Calculated properties

gaseous NbF5(py), name: pentafluoro(pyridine)niobium by G0W0@ωB97X-D3(BJ)//ωB97X-D3(BJ) (remark: not checked against measurements) → ionization energy of occupied level 7, counted from the highest, degenerate levels grouped 14.5 eV, ionization energy of occupied level 8, counted from the highest, degenerate levels grouped 14.8 eV, ionization energy of occupied level 9, counted from the highest, degenerate levels grouped 15.1 eV, ionization energy of occupied level 10, counted from the highest, degenerate levels grouped 15.5 eV, ionization energy of occupied level 11, counted from the highest, degenerate levels grouped 15.9 eV, ionization energy of occupied level 12, counted from the highest, degenerate levels grouped 16.0 eV
gaseous Y(iPr-fmd), name: (N,N'-diisopropylformamidinato)yttrium by G0W0@ωB97X-D3(BJ)//ωB97X-D3(BJ) (remark: not checked against measurements) → ionization energy of occupied level 7, counted from the highest, degenerate levels grouped 12.6 eV, ionization energy of occupied level 8, counted from the highest, degenerate levels grouped 13.1 eV, ionization energy of occupied level 9, counted from the highest, degenerate levels grouped 13.5 eV, ionization energy of occupied level 10, counted from the highest, degenerate levels grouped 13.8 eV, ionization energy of occupied level 11, counted from the highest, degenerate levels grouped 13.9 eV, ionization energy of occupied level 12, counted from the highest, degenerate levels grouped 14.6 eV
gaseous SiCl2(NHtBu), name: (tert-butylamido)dichlorosilicon by G0W0@ωB97X-D3(BJ)//ωB97X-D3(BJ) (remark: not checked against measurements) → ionization energy of occupied level 7, counted from the highest, degenerate levels grouped 12.4 eV, ionization energy of occupied level 8, counted from the highest, degenerate levels grouped 12.5 eV, ionization energy of occupied level 9, counted from the highest, degenerate levels grouped 12.7 eV, ionization energy of occupied level 10, counted from the highest, degenerate levels grouped 13.0 eV, ionization energy of occupied level 11, counted from the highest, degenerate levels grouped 13.4 eV, ionization energy of occupied level 12, counted from the highest, degenerate levels grouped 13.9 eV
gaseous BMe2(O2CH), name: (formato)dimethylborane by G0W0@ωB97X-D3(BJ)//ωB97X-D3(BJ) → ionization energy of occupied level 7, counted from the highest, degenerate levels grouped 14.5 eV, ionization energy of occupied level 8, counted from the highest, degenerate levels grouped 15.9 eV, ionization energy of occupied level 9, counted from the highest, degenerate levels grouped 16.7 eV, ionization energy of occupied level 10, counted from the highest, degenerate levels grouped 17.6 eV, ionization energy of occupied level 11, counted from the highest, degenerate levels grouped 18.2 eV